{"formula": "Cu2F5", "sg": "P-1", "xc": "r2SCAN", "electron effective mass at 24° from [101] [mₑ]": 1.8, "electron effective mass at 19° from [1−1−1] [mₑ]": 4.4, "electron effective mass me* (19° off the b-axis) [mₑ]": 6.3}
{"formula": "WBa3N4", "sg": "Pbca", "xc": "r2SCAN", "me*[100] [mₑ]": 0.73, "electron m* (∥ c) [mₑ]": 0.81, "electron effective mass along b [mₑ]": 2.7}
{"formula": "LaSr2SbO6", "sg": "P21/c", "xc": "r2SCAN", "electron m* at 5° relative to the a–b plane normal [mₑ]": 0.62, "electron effective mass along b [mₑ]": 0.77, "electron effective mass at 5° from the a axis [mₑ]": 0.80}
{"formula": "ordered RuSe0.5S1.5", "sg": "P21", "xc": "r2SCAN", "electron effective mass at 4° from [101] [mₑ]": 0.36, "electron effective mass along b [mₑ]": 0.37, "electron effective mass at 4° from [10−1] [mₑ]": 0.39}
{"formula": "PaLiKS3", "sg": "P21/m", "xc": "r²SCAN+rVV10", "electron effective mass along b [mₑ]": 5.1, "electron effective mass at 6° from the a axis [mₑ]": 15}
{"formula": "Sn2Tl2Si2O7", "sg": "P-3m1", "xc": "r2SCAN", "me* in the ab plane [mₑ]": 0.41, "electron m* (∥ c) [mₑ]": 0.68}
{"formula": "TaOBrCl2", "sg": "C2/m", "xc": "r²SCAN+rVV10", "electron effective mass along b [mₑ]": 0.80, "electron effective mass at 15° from [101] [mₑ]": 4.6, "electron effective mass at 5° from [10−1] [mₑ]": 12}
{"formula": "PuFrSbO6", "sg": "C2/m", "xc": "r2SCAN", "electron mass 3° off the c-axis [mₑ]": 1.1, "electron effective mass along b [mₑ]": 1.7, "effective electron mass at 3° to the a* axis [mₑ]": 2.0}
{"formula": "PS", "sg": "P21/c", "xc": "r²SCAN+rVV10", "electron effective mass along b [mₑ]": 0.66, "electron m* at 2° relative to the a–b plane normal [mₑ]": 1.3, "electron effective mass at 2° from the a axis [mₑ]": 4.3}
{"formula": "Al2O3", "sg": "Cmc21", "xc": "r2SCAN", "electron m* (∥ c) [mₑ]": 0.43, "electron effective mass along b [mₑ]": 0.46, "me*[100] [mₑ]": 0.50}
{"formula": "ErYO2Br2", "sg": "P4mm", "xc": "r²SCAN+rVV10", "me* in the ab plane [mₑ]": 0.46, "electron m* (∥ c) [mₑ]": 1.1}
{"formula": "CsIF6", "sg": "R-3", "xc": "r2SCAN", "me* in the ab plane [mₑ]": 3.5, "electron m* (∥ c) [mₑ]": 3.8}
{"formula": "IrCeH6", "sg": "R-3m", "xc": "r2SCAN", "me* in the ab plane [mₑ]": 18, "electron m* (∥ c) [mₑ]": 23}
{"formula": "Y2SnS4", "sg": "C2/m", "xc": "r²SCAN+rVV10", "electron m* at 31° relative to the a–b plane normal [mₑ]": 0.42, "electron effective mass along b [mₑ]": 0.50, "electron effective mass at 11° from [10−1] [mₑ]": 1.4}
{"formula": "AcNa2KBr6", "sg": "R3", "xc": "r²SCAN+rVV10", "me* in the ab plane [mₑ]": 0.38, "electron m* (∥ c) [mₑ]": 0.40}
{"formula": "Cr2InMnO6", "sg": "P1", "xc": "r²SCAN+U", "electron effective mass at 2° from [01−1] [mₑ]": 2.4, "electron effective mass at 6° from the a axis [mₑ]": 19, "electron effective mass at 8° from [1−1−1] [mₑ]": 31}
{"formula": "Zr2CoIrSb2", "sg": "Pm", "xc": "r2SCAN", "me*[100] [mₑ]": 1.3, "electron effective mass along b [mₑ]": 2.0}
{"formula": "CaCF", "sg": "C2/m", "xc": "r2SCAN", "electron effective mass at 11° from the a axis [mₑ]": 0.47, "electron effective mass along b [mₑ]": 0.61, "electron m* at 11° relative to the a–b plane normal [mₑ]": 1.6}
{"formula": "ZnGe2F6", "sg": "C2/c", "xc": "r²SCAN+rVV10", "electron effective mass at 14° from the a axis [mₑ]": 1.2, "electron effective mass along b [mₑ]": 3.3, "electron m* at 14° relative to the a–b plane normal [mₑ]": 3.6}
{"formula": "CdAu2F12", "sg": "C2/c", "xc": "r2SCAN", "electron effective mass at 8° from the a axis [mₑ]": 4.2, "electron m* at 8° relative to the a–b plane normal [mₑ]": 8.8, "electron effective mass along b [mₑ]": 20}
{"formula": "Na2LiMnCl6", "sg": "P1", "xc": "r²SCAN+U", "electron effective mass at 3° from [10−1] [mₑ]": 4.6, "electron effective mass at 12° from [111] [mₑ]": 20}
{"formula": "In2Ba2O5", "sg": "C2/m", "xc": "r2SCAN", "electron m* at 4° relative to the a–b plane normal [mₑ]": 0.46, "effective mass of electrons in the plane perpendicular to that direction [mₑ]": 0.30}
{"formula": "KAgPuCl5", "sg": "C2/c", "xc": "r²SCAN+rVV10", "electron m* (∥ c) [mₑ]": 6.2}
{"formula": "C11H11N5O4", "sg": "P-1", "xc": "r²SCAN+rVV10", "me*[100] [mₑ]": 3.6}